{"compound": "Ru(acac)2(CO)2* → Ru(acac)(CO)2* + acac* (acac = acetylacetonate) on Ru(10-15) with a preadsorbed CH3 layer of 4.1 per nm²", "system": "1.69 nm² cell, acac: acetylacetonate", "method": "rev-vdW-DF2", "remark": "this method missed its lab check on clean surfaces' barriers; the clean surface was searched harder than the layer; DFT didn't follow the whole path; the clean surface's value is doubtful", "energy of the transition state less that on the clean surface, both relative to the gas [eV]": 1.38}
{"compound": "dissociation of adsorbed MoO2Br2 into adsorbed MoOBr2 and O on Cl-covered, Si-terminated tetragonal MoSi2(112) (8.1 Cl nm⁻²)", "system": "A = 1.24 nm²", "method": "rev-vdW-DF2", "remark": "this method missed its lab check on clean surfaces' barriers; the layer has a lower arrangement that the search missed; the surface itself rearranges; the layer rearranges into a higher form than its reference, and a lower one may exist; may include a further rebuilding of the surface; it binds differently on the clean surface", "energy of the transition state less that on the clean surface, both relative to the gas [eV]": 2.04}
{"compound": "N2O(ads) → NO(ads) + N(ads) on acetylacetonate-covered Ir(111) (3.1 ligands/nm²)", "system": "1.61 nm² cell, acac: acetylacetonate", "method": "rev-vdW-DF2", "remark": "this method missed its lab check on clean surfaces' barriers; the layer has a lower arrangement that the search missed; the barrier may be far too high, as the path may not begin at the reactant's lowest pose; the search may have missed a lower arrangement of the layer; the clean surface's cell may differ in width", "energy of the transition state less that on the clean surface, both relative to the gas [eV]": 0.34}
{"compound": "reaction ScCp2Cl* → Sc(cyclo[CCHCHCHCH])CpCl* + H* on Al/Sc-terminated Al3Sc(111) precovered with 3.4 CH3CH(CH2)CH3 per nm²", "system": "A = 2.03 nm²", "method": "r²SCAN+rVV10//rev-vdW-DF2", "remark": "the same calculation in rev-vdW-DF2 missed its lab check on clean surfaces' barriers; it binds differently on the clean surface", "energy of the transition state less that on the clean surface, both relative to the gas [eV]": 1.89}
{"compound": "the reaction Co(acac)3* → Co(CH3C(O)CHC(CH2)O)(acac)2* + H* on Co/Si-terminated CoSi(100) precovered with 10.2 H per nm²", "system": "1.56 nm² cell, acac: acetylacetonate", "method": "r²SCAN+rVV10//rev-vdW-DF2", "remark": "the same calculation in rev-vdW-DF2 missed its lab check on clean surfaces' barriers; the slab's lower magnetic state isn't used; it binds differently on the clean surface", "energy of the transition state less that on the clean surface, both relative to the gas [eV]": 1.98}
{"compound": "dissociation of adsorbed SiHCl3 into SiHCl2* and Cl* on the Ni/Si-terminated (111) surface of NiSi at a Cl precoverage of 6.9 nm⁻²", "system": "A = 1.16 nm²", "method": "r²SCAN+rVV10//rev-vdW-DF2", "remark": "the same calculation in rev-vdW-DF2 missed its lab check on clean surfaces' barriers; the layer rearranges into a higher form than its reference, and a lower one may exist; the clean surface was searched harder than the layer; it binds differently on the clean surface", "energy of the transition state less that on the clean surface, both relative to the gas [eV]": 1.41}
{"compound": "RhCl(CO)2* → Rh(CO)2* + Cl* step on RhSi(011) with Si termination, MnP prototype, axes b < a < c, and 20.2 Rh per nm² preadsorbed", "system": "A = 1.58 nm²", "method": "RPBE//rev-vdW-DF2", "remark": "the surface itself rearranges; the clean surface's value is doubtful", "energy of the transition state less that on the clean surface, both relative to the gas [eV]": -1.02}
{"compound": "splitting of surface-bound CH3OH into surface-bound CH2OH and H on the rhodium (211) surface already carrying 1.7 cyclopentadienyl ligands per square nanometer", "system": "A = 1.78 nm²", "method": "RPBE//rev-vdW-DF2", "remark": "the search may have missed a lower arrangement of the layer; the clean surface's cell may differ in width", "energy of the transition state less that on the clean surface, both relative to the gas [eV]": 0.24}